DFT results

HfSnSe4 (space group P-3m1, trigonal), P = 1.5 GPa / PBE+D3(BJ) / dilatation ΔV/V: -3.996 %
Ge6SSe3Te2 (space group C2/m), at 4.5 GPa / DFT-r2SCAN / dilatation ΔV/V: -6.982 %
Nb2SnO6 (space group P-3m1, trigonal), P = 6 GPa / DFT-r2SCAN / dilatation ΔV/V: -3.610 %
WMoS2Se2 (space group P3m1, trigonal), P = 1 GPa / PBE+D3(BJ) / dilatation ΔV/V: -1.798 %
GeBi2S2Te2 (space group R3m, rhombohedral), P = 1 GPa / rVV10 / dilatation ΔV/V: -2.471 %
CdSiN2 (space group R3m, rhombohedral), P = 8 GPa / DFT-PBE / dilatation ΔV/V: -5.180 %
GaB2N2As (space group P3m1, trigonal), P = 2.5 GPa / DFT-PBEsol / dilatation ΔV/V: -1.294 %
ordered Hf0.75Ti0.25S2 (space group I-42m, tetragonal), P = 6 GPa / DFT-PBEsol / dilatation ΔV/V: -5.223 %
MgGeO3 ilmenite, P = 3 GPa / DFT-PBEsol / dilatation ΔV/V: -1.630 %
ScTiN2 (space group P4/mmm, tetragonal), P = 15 GPa / DFT-r2SCAN / dilatation ΔV/V: -5.257 %
MoIrO6 (space group P4/mmm, tetragonal), P = 20 GPa / DFT-PBE / dilatation ΔV/V: -7.702 %
Be2RuPt (space group P4/mmm), at 4 GPa / DFT-PBEsol / dilatation ΔV/V: -1.608 %
Zr3Mo2N5 (space group R-3m, rhombohedral), P = 6 GPa / DFT-PBEsol / dilatation ΔV/V: -1.902 %
Zr2WMoS8 (space group P3m1, trigonal), P = 3 GPa / PBE+D3(BJ) / dilatation ΔV/V: -5.400 %
Cu3FeSi4 (space group R3), at 5 GPa / DFT-PBE / dilatation ΔV/V: -3.227 %
EuPd2Ge2 (space group P4/nmm, tetragonal), P = 12 GPa / DFT-PBE / dilatation ΔV/V: -9.540 %
Sn2CGe (space group P-4m2), at 4 GPa / DFT-PBEsol / dilatation ΔV/V: -4.447 %
Pb3C2Ge (space group P3m1, trigonal), P = 2 GPa / DFT-PBEsol / dilatation ΔV/V: -2.997 %
MgRuP2 (space group R3m, rhombohedral), P = 3 GPa / DFT-PBE / dilatation ΔV/V: -3.359 %
Sr2HfZrO6 (space group P4/mmm), at 5 GPa / DFT-PBEsol / dilatation ΔV/V: -2.728 %
LaFeS3 (space group R3m, rhombohedral), P = 3 GPa / DFT-PBE / dilatation ΔV/V: -7.123 %
GaN (space group P63/mmc, hexagonal), P = 4.5 GPa / rVV10 / dilatation ΔV/V: -11.03 %
YInSc2O6 (space group R32, rhombohedral), P = 8 GPa / DFT-PBEsol / dilatation ΔV/V: -4.617 %
Mn3SnN (space group R-3m, rhombohedral), P = 8 GPa / DFT-PBE / dilatation ΔV/V: -9.185 %
ordered GeS0.5Se0.5 (space group R-3m, rhombohedral), P = 1 GPa / DFT-PBEsol / dilatation ΔV/V: -1.374 %
PdNi3Si2 (space group P-3m1), at 6 GPa / DFT-PBE / dilatation ΔV/V: -2.995 %
WC-type MoP, P = 1.5 GPa / DFT-PBEsol / dilatation ΔV/V: -0.637 %
GaAlBN3 (space group P3m1), at 8 GPa / DFT-PBE / dilatation ΔV/V: -3.460 %
PbZnSSe (space group P3m1, trigonal), P = 6 GPa / DFT-PBE / dilatation ΔV/V: -11.74 %
LaScAl2O6 (space group P4/mmm, tetragonal), P = 15 GPa / DFT-PBE / dilatation ΔV/V: -6.426 %
O3-NaCoO2, P = 10 GPa / DFT-PBE / dilatation ΔV/V: -6.134 %
SrZn2Sb2 (space group P-3m1, trigonal), P = 1 GPa / DFT-PBEsol / dilatation ΔV/V: -1.986 %